First-principles data

| compound | space group | system | theory | remark | result |
|---|---|---|---|---|---|
| In2GaAlAs2P2 | Pmm2 | 1 + 1 superlattice | DFT (LDA) | - | me* 0.07 mₑ |
| GeSb2Te4 | - | sheet, two layers, turned 180°, Te over Sb | rev-vdW-DF2 | - | unit-cell edge length a 4.245 Å; average distance from each atom to its closest neighbor 2.984 Å; vertical height h between the lowest and highest atoms 25.18 Å; distance between the centres of the two layers 14.06 Å |
| SbGaSe2S | - | freestanding sheet, 2L, parallel, top-layer Se over bottom-layer S | r²SCAN+rVV10 | doubtful: it includes the strain energy of another functional's geometry | interlayer binding energy of the bilayer 0.172 J m⁻² |
| Cd2ZnS2Te | Imm2 | - | DFT-PBE | - | me* 0.09 mₑ |
| CuAu-ordered GaAs0.5P0.5 | - | - | DFT-PBE | - | directionally averaged hole effective mass (harmonic mean) 0.121 mₑ |
| orthorhombic Cd2ZnSeSTe | Pmm2 | (1,1) superlattice | DFT-PBE | - | density 5.160 g/cm³; average distance from each atom to its closest neighbor 2.583 Å; unit-cell edge length a 4.284 Å; lattice parameter b 4.333 Å; c-axis length 18.33 Å; average distance between S and its 4 nearest neighbours 2.559 Å |
| NbS2 (niobium disulfide) | - | freestanding sheet, parallel-stacked bilayer with S in the hollow position | DFT (LDA) | - | work function φ 6.32 eV |
| tetragonal ordered SnTe0.25S0.25Se0.5 | P4/mmm | (3,3) superlattice | SevenNet-l3i5 (machine-learned potential) | - | volume 28.3 Å³ per atom |